First-principles data

compound, space group, case, theory, remark, result
TaVW, Imma, -, r²SCAN, -, bulk modulus B0 244 GPa
La3Au4Al4, Immm, -, r²SCAN, -, formation energy from the elements -0.81 eV/atom
O8Sb2Zn3, C2/c, -, HSE06, -, calculated band gap 3.41 eV
SrNdMgTaO6, Pc, -, HSE06, 4f levels left out, calculated Eg (direct) 5.96 eV; calculated Eg (with SOC) 5.85 eV
Sm2Pd2In, P4/mbm, -, r²SCAN, -, bulk modulus B0 88 GPa
ordered K1.5Na0.5Se, Ibam, -, r2SCAN+rVV10, -, hydrogenic donor ionization energy ED 93.1 meV; donor Bohr radius 10.7 Å; static dielectric constant for point-charge screening 7.8
Au5In, R32, -, the RPA on formation and cohesion (on r2SCAN's orbitals), from fcc In, formation energy from exact exchange plus RPA correlation (EXX+RPA) -0.11 eV/atom
GaNa3S3, P21/c, -, HSE06, -, calculated Eg (direct) 3.99 eV; calculated Eg (with SOC) 3.93 eV; density 2.45 g/cc; E_hull (compound itself excluded from the hull) 6 meV per atom
HfZrO4, P-4m2, interstitial C, "r2SCAN, against HSE06's band edges", -, donor ionization energy ΔED from the conduction band edge 2.08 eV; energy separation between the deepest defect level and the nearest band edge 2.56 eV
As7MoS8Si8, P1, -, r2SCAN+rVV10, the magnetic order is undecided, net magnetic moment μ 0.12 μB per atom
Co4FeMn3, P4/mmm, -, r²SCAN, -, density 8.25 g/cc; E_hull (compound itself excluded from the hull) 48 meV per atom; cohesive energy of the solid 4.31 eV/atom; DOS at EF 0.64 per eV per atom
Ca16Ge15SiN32, I-4, (101) surface, r²SCAN, -, surface energy γ 1.65 J/m^2
Cu3Rh, I4/mmm, -, r²SCAN, -, formation energy from the elements 0.04 eV/atom
ErMoN2, Pnma, neutral vacancy on the nitrogen sublattice, r²SCAN, 4f moments left out, change in net spin moment caused by a single vacancy 0.00 Bohr magnetons
SeSi2, Cmcm, bromine in an interstitial position, "the study of a defect (r2SCAN+rVV10, against HSE06's band edges)", -, defect formation enthalpy at mid-gap EF under the growth conditions most favourable to the defect 2.67 eV; midgap interstitial formation energy E_form relative to the elemental phase 1.56 eV
TiNiSi-type RuScSi, -, -, r²SCAN, -, bulk modulus B0 162 GPa
Ba2O7Si2Zn(010), C2/c, -, r²SCAN, -, surface energy γ 0.84 J/m^2
Sc2SnTe, Cmcm, -, HSE06, -, calculated band gap 0.00 eV
Pd3Se4, Fd-3m, "(111) surface, slab: large", RPBE, -, RPBE-calculated oxygen adsorption energy ΔE_O* 1.95 eV
B3Ba5CNO9, C2221, -, HSE06, -, V/N 16.3 Å³/atom
Na3TcN3, P21/c, -, r²SCAN, -, formation energy from the elements -0.39 eV/atom
HfMg2S4, Pnma, -, r²SCAN, -, V/N 21.9 Å³/atom
BiSeBr, Pnma, -, r2SCAN+rVV10, -, formation energy from the elements -0.63 eV/atom
Se2W, P63/mmc, -, HSE06+D3, -, net magnetic moment μ 0.00 μB per atom
AuN5O14(11-1), P21/c, -, r2SCAN+rVV10, -, surface energy γ 0.21 J/m^2
MgAl2SiN4, Pmn21, -, r²SCAN, -, net magnetic moment μ 0.00 μB per atom
LN-type O3SnZn, -, -, "the study of doping limits (r2SCAN, against HSE06's band edges)", -, n-type dopability limit below the conduction-band minimum (CBM) -0.83 eV; E_pin(p-type) − E_VBM 1.84 eV
Au3PbPd4, I4/mmm, -, r²SCAN, -, density 15.03 g/cc; E_hull (compound itself excluded from the hull) 19 meV per atom; cohesive energy of the solid 3.87 eV/atom; DOS at EF 0.39 per eV per atom
As8Ge15P24TiZn16, P1, -, r2SCANh, -, net magnetic moment μ 0.00 μB per atom
Fe2Mn3Si3(10-12), P63/mcm, -, r²SCAN, -, electron work function 4.45 eV
In4SbAs3, P-43m, interstitial C, "the study of a defect (r2SCAN+rVV10, against HSE06's band edges)", -, defect formation enthalpy at mid-gap EF under the growth conditions most favourable to the defect 4.39 eV; midgap interstitial formation energy E_form relative to the elemental phase 4.39 eV
KNb4O18Sb5(010), Cm, -, band alignment in G0W0 (on r2SCAN's bands), -, ionisation potential of the most stable crystal face from one-shot GW 8.35 eV; G0W0 electron affinity 4.17 eV